Computed values

According to r2SCAN+rVV10 shifted to the HSE06 gap, Ga2Cd3Te6 [C2] has a calculated absorption threshold measured from the band-gap energy of 0.08 eV, a photon energy hν at the 10 per micron onset of direct absorption of 2.52 eV, a direct absorption coefficient at 589 nm of 4.5 per μm and an ideal solar cell efficiency η (thickness L = 0.5 μm, direct absorption) of 28.0 %.
According to r2SCAN+rVV10 shifted to the HSE06 gap, In2NbCl6 [P21/c] has a calculated absorption threshold measured from the band-gap energy of 0.14 eV, a photon energy hν at the 10 per micron onset of direct absorption of 1.65 eV, a direct absorption coefficient at 589 nm of 3.5 per μm and an ideal solar cell efficiency η (thickness L = 0.5 μm, direct absorption) of 14.9 %.
According to r2SCAN+U shifted to the HSE06 gap, Fe9O10 [P-1] has a calculated absorption threshold measured from the band-gap energy of 0.10 eV, a photon energy hν at the 10 per micron onset of direct absorption of 1.87 eV, a direct absorption coefficient at 589 nm of 13 per μm and an ideal solar cell efficiency η (thickness L = 0.5 μm, direct absorption) of 24.2 %.
According to r2SCAN+rVV10 shifted to the HSE06 gap, InBa2Se4 [P-1] has a calculated absorption threshold measured from the band-gap energy of 0.34 eV, a photon energy hν at the 10 per micron onset of direct absorption of 3.41 eV, a direct absorption coefficient at 589 nm of 0.91 per μm and an ideal solar cell efficiency η (thickness L = 0.5 μm, direct absorption) of 15.1 %.
At the r2SCAN shifted to the HSE06 gap level, UCe2Li3S6 [C2/m] shows a calculated absorption threshold measured from the band-gap energy of 0.00 eV, a photon energy hν at the 10 per micron onset of direct absorption of 1.12 eV, a direct absorption coefficient at 589 nm of 8.9 per μm and an ideal solar cell efficiency η (thickness L = 0.5 μm, direct absorption) of 30.8 %.
At the r2SCAN+rVV10 shifted to the HSE06 gap level, YKGeS3 [P21/m] shows a calculated absorption threshold measured from the band-gap energy of 0.14 eV, a photon energy hν at the 10 per micron onset of direct absorption of 2.63 eV, a direct absorption coefficient at 589 nm of 4.2 per μm and an ideal solar cell efficiency η (thickness L = 0.5 μm, direct absorption) of 22.6 %.
According to r2SCAN+rVV10 shifted to the HSE06 gap, Cs2KUS4 [P2/m] has a calculated absorption threshold measured from the band-gap energy of 0.35 eV, a photon energy hν at the 10 per micron onset of direct absorption of 3.22 eV, a direct absorption coefficient at 589 nm of 0.00 per μm and an ideal solar cell efficiency η (thickness L = 0.5 μm, direct absorption) of 8.5 %.
At the r2SCAN shifted to the HSE06 gap level, AuPt2S4 [P2/m] shows a calculated absorption threshold measured from the band-gap energy of 0.56 eV, a photon energy hν at the 10 per micron onset of direct absorption of 1.70 eV, a direct absorption coefficient at 589 nm of 33 per μm and an ideal solar cell efficiency η (thickness L = 0.5 μm, direct absorption) of 17.6 %.
According to r2SCAN shifted to the HSE06 gap, TcRa3O6 [C2/m] has a calculated absorption threshold measured from the band-gap energy of 0.02 eV, a photon energy hν at the 10 per micron onset of direct absorption of 1.35 eV, a direct absorption coefficient at 589 nm of 1.8 per μm and an ideal solar cell efficiency η (thickness L = 0.5 μm, direct absorption) of 26.3 %.
At the r2SCAN+rVV10 shifted to the HSE06 gap level, LiCl2 [P-1] shows a calculated absorption threshold measured from the band-gap energy of 0.00 eV, a photon energy hν at the 10 per micron onset of direct absorption of 4.23 eV, a direct absorption coefficient at 589 nm of 0.00 per μm and an ideal solar cell efficiency η (thickness L = 0.5 μm, direct absorption) of 0.0 %.
At the r2SCAN+rVV10 shifted to the HSE06 gap level, Sr3Th2HfP6 [C2/m] shows a calculated absorption threshold measured from the band-gap energy of 0.51 eV, a photon energy hν at the 10 per micron onset of direct absorption of 1.29 eV, a direct absorption coefficient at 589 nm of 26 per μm and an ideal solar cell efficiency η (thickness L = 0.5 μm, direct absorption) of 10.8 %.
At the r2SCAN shifted to the HSE06 gap+SOC level, ordered Sr0.5Ca0.5Te [P4/mmm] shows a calculated absorption threshold measured from the band-gap energy of 0.88 eV, a photon energy hν at the 10 per micron onset of direct absorption of 3.31 eV, a direct absorption coefficient at 589 nm of 0.0052 per μm and an ideal solar cell efficiency η (thickness L = 0.5 μm, direct absorption) of 3.8 %.